Computed values

Calculations on Sr2FeO3Cl [P4/nmm] with r2SCAN (remark: not the ground state; doubtful) yield an electronic density of states near the Fermi level (within about 0.4 eV) of 0.109 states/eV per atom and a spin polarisation in the vicinity of the Fermi level of -41.58 %.
Calculations on PtCuAl4 [I422] with LDA yield an electronic density of states near the Fermi level (within about 0.4 eV) of 0.356 states/eV per atom.
With r2SCAN, we obtain for Ga13C2 [R-3m] (remark: doubtful) an electronic density of states near the Fermi level (within about 0.4 eV) of 0.247 states/eV per atom.
With r2SCAN+rVV10+SOC, we obtain for a neutral Th vacancy in YTh3 [Pm-3m] (32-atom cell) an electronic density of states near the Fermi level (within about 0.4 eV) of 1.436 states/eV per atom.
With PBEsol, we obtain for O substituting for N (next to 3 Hf and 3 Ti) in HfTiVN3 [P3m1] (8.33% O) an electronic density of states near the Fermi level (within about 0.4 eV) of 0.493 states/eV per atom.
Calculations on Li3FeN2 [C2/c] with PBEsol yield an electronic density of states near the Fermi level (within about 0.4 eV) of 0.367 states/eV per atom, a spin polarisation in the vicinity of the Fermi level of -34.02 % and a largest local magnetic moment (spin contribution) of 0.728 μ_B.
Calculations on Ta substituting for W in WAl12 [Im-3] (1 in 4) with PBEsol yield an electronic density of states near the Fermi level (within about 0.4 eV) of 0.372 states/eV per atom.
With PBEsol, we obtain for the Sn(In) defect in InBSb2 [P-4m2] (1 in 8) an electronic density of states near the Fermi level (within about 0.4 eV) of 0.213 states/eV per atom.
With LDA, we obtain for the W(Ti) defect in Ti2CrN3 [P-3m1] (25% W) an electronic density of states near the Fermi level (within about 0.4 eV) of 0.711 states/eV per atom, a spin polarisation in the vicinity of the Fermi level of 4.92 %, a total magnetic moment per cell of 1.961 μ_B and a largest local magnetic moment (spin contribution) of 1.749 μ_B.
With PBEsol, we obtain for the Pb(Ti) defect (site 1 of 2) in ordered Zr0.25Ti0.75N [C2/m] (8.33% Pb) an electronic density of states near the Fermi level (within about 0.4 eV) of 0.380 states/eV per atom.
Calculations on the Si(Al) defect in rock-salt AlAs [Fm-3m] (1 in 16) with PBEsol yield an electronic density of states near the Fermi level (within about 0.4 eV) of 0.373 states/eV per atom.
Calculations on C54 TiSi2 with WC yield an electronic density of states near the Fermi level (within about 0.4 eV) of 0.348 states/eV per atom.